{"formula": "amorphous In-Ga-O with In:Ga = 1:1", "case": "Ga atom (neighbours O at 1.82, 1.87, 1.93 and 2.33 Å; H at 1.55 Å; nearest metal Ga at 3.01 Å; 1.55 Å from the defect) at interstitial H (charge -1; as H on metal; nearest metals Ga at 1.5 Å, Ga at 1.7 Å, Ga at 2.9 Å, In at 3.0 Å and In at 3.3 Å)", "xc": "HSE06 on r²SCAN geometries", "remark": "such values missed their lab check; a learned potential made the glass; usually not the lowest form at this charge; the sign means little, as η is near 1", "⁷¹Ga quadrupole coupling C_Q (eQV_zz/h) [MHz]": -19.3, "η (EFG)": 0.92}
{"formula": "non-crystalline In–Ga–Zn oxide with [In]:[Ga]:[Zn] = 2:3:1", "case": "Ga atom (bonded to 4 O at 1.84 to 1.88 Å), pristine, quenched model 8", "xc": "r2SCAN", "remark": "such values missed their lab check; a learned potential made the glass", "⁷¹Ga quadrupole coupling C_Q (eQV_zz/h) [MHz]": 11.4, "η (EFG)": 0.68}
{"formula": "amorphous Ga-Zn-O with Ga:Zn = 1:2", "case": "Ga atom (with a share of the trapped electrons; neighbours O at 1.84, 1.88 and 2.14 Å; nearest metal Ga at 2.56 Å; 1.49 Å from the defect) at an O vacancy holding one H (charge -1; as H on metal; the missing O was bonded to 3 Ga; nearest metals Ga at 1.5 Å, Ga at 1.9 Å, Ga at 2.0 Å, Zn at 2.5 Å and Zn at 3.4 Å)", "xc": "HSE06 on r²SCAN geometries", "remark": "such values missed their lab check; a learned potential made the glass; it may ionize in a larger cell; metals trap two of the electrons, and in HSE06 such forms are almost never as stable as charge +1", "⁷¹Ga quadrupole coupling C_Q (eQV_zz/h) [MHz]": 38.5, "η (EFG)": 0.60}
{"formula": "amorphous Ga-Zn-O with Ga:Zn = 5:1", "case": "Ga atom (bonded to 4 O at 1.82 to 1.89 Å), pristine, quenched model 8", "xc": "HSE06 on r²SCAN geometries", "remark": "such values missed their lab check; a learned potential made the glass", "⁷¹Ga quadrupole coupling C_Q (eQV_zz/h) [MHz]": 14.4}